With r2SCAN+U, we obtain for MgNi2W3O12 (space group P2/c) a formation energy of -2.2 eV/atom.
With r2SCAN+rVV10, we obtain for Ba₃Te₂O₉ (space group R3̄c, No. 167) a formation energy of -2.2 eV/atom.
Calculations on irarsite (IrAsS) (space group P213) with r2SCAN+rVV10 yield a formation energy of -0.7 eV/atom.
Calculations on YMn₆Sn₆ (space group P6/mmm, No. 191) with r²SCAN yield a formation energy of -0.2 eV/atom.
With r²SCAN, we obtain for ScNiSn (space group Pnma, No. 62) a formation energy of -0.6 eV/atom.
Calculations on Sr₆Y₂Al₄O₁₅ (space group C2, No. 5) with r²SCAN yield a formation energy of -3.3 eV/atom.
Calculations on MnAl₂Si (space group P4₂/mnm, No. 136) with r²SCAN yield a formation energy of -0.2 eV/atom.
Calculations on ScTi2W (space group Fm-3m) with PBEsol yield a formation energy of 0.1 eV/atom.
With r²SCAN, we obtain for La₃IrSn (space group Pnma, No. 62) a formation energy of -0.8 eV/atom.
With r²SCAN, we obtain for La₃Fe (space group Pnma, No. 62) a formation energy of 0.1 eV/atom.
With r²SCAN, we obtain for Nb₉Mo₇ (space group P4/mmm, No. 123) a formation energy of -0.1 eV/atom.
Calculations on LiZnSb (space group P6₃mc, No. 186) with HSE06+D3 yield a formation energy of -0.5 eV/atom.
With r²SCAN, we obtain for ScInO₃ (space group P6₃/mmc, No. 194) a formation energy of -2.7 eV/atom.
Calculations on Na2Te4O9 (space group P-1) with r²SCAN yield a formation energy of -1.3 eV/atom.
With r²SCAN, we obtain for Fe2NiB (space group Pnma) a formation energy of -0.1 eV/atom.
Calculations on HoVO₃ (space group Pnma, No. 62) with r2SCAN+U yield a formation energy of -3.3 eV/atom.
Calculations on NaAlSi2N4 (space group I-4) with r²SCAN yield a formation energy of -1.1 eV/atom.
Calculations on MnIn₂F₆ (space group Pnma, No. 62) with r2SCAN+U yield a formation energy of -2.6 eV/atom.
With r²SCAN, we obtain for NdCuSb2 (space group P4/nmm) a formation energy of -0.8 eV/atom.
Calculations on MgHfN₂ (space group I4₁/amd, No. 141) with r²SCAN yield a formation energy of -1.7 eV/atom.
Calculations on SrNb₂O₆ (space group Pnma, No. 62) with HSE06 yield a formation energy of -3.0 eV/atom.
Calculations on MgGe₂O₃ (space group Pnma, No. 62) with r²SCAN yield a formation energy of -1.7 eV/atom.
Calculations on SrRuO₄ (space group I4₁/a, No. 88) with r2SCAN+U yield a formation energy of -1.7 eV/atom.
With r2SCAN+rVV10, we obtain for SrP₆N₁₂H₄ (space group Fmm2, No. 42) a formation energy of -0.7 eV/atom.
Calculations on LaGaSe2 (space group Pm) with HSE06 yield a formation energy of -1.6 eV/atom.
Calculations on Sr₅P₈ (space group C2/m, No. 12) with r²SCAN yield a formation energy of -1.1 eV/atom.
Calculations on Gd₃Co₃Ga (space group Cmcm, No. 63) with r²SCAN yield a formation energy of -0.2 eV/atom.
Calculations on InSbSe4 (space group P2/m) with r2SCAN+rVV10 yield a formation energy of -0.3 eV/atom.
With r2SCAN+rVV10, we obtain for Sc₄GeTe₃ (space group Cmmm, No. 65) a formation energy of -1.3 eV/atom.
Calculations on Hf₃ZrO (space group C2/c, No. 15) with r²SCAN yield a formation energy of -1.2 eV/atom.
With r²SCAN, we obtain for Ca₂AuIn (space group P4/mmm, No. 123) a formation energy of -0.7 eV/atom.
With HSE06+D3, we obtain for ordered CdTe₀.₅Se₀.₅ (space group R3m, No. 160) a formation energy of -0.6 eV/atom.